{"formula": "Ga3AlN3P", "sg": "R3m", "case": "+2% biaxial strain in the (0001) plane", "xc": "DFT (r2SCAN)", "lattice parameter a [Å]": 6.798, "unit cell dimension c [Å]": 8.157, "crystal density [g/cm³]": 4.717, "mean NN distance [Å]": 2.016, "shortest Ga–X distance (X in the first shell) [Å]": 2.017, "d_max from Ga to its first coordination shell [Å]": 2.230}
{"formula": "AgZnIn2", "sg": "Amm2, no. 38", "xc": "r2SCAN+SOC", "E_f [eV per atom]": 0.02}
{"formula": "BaVNiP2", "sg": "I-4m2, no. 119", "xc": "DFT (r2SCAN)", "atomic volume [Å^3/atom]": 19.5}
{"formula": "Cs4AuCuAs2", "sg": "C2/m, no. 12", "xc": "DFT (r2SCAN)", "E_f [eV per atom]": -0.53}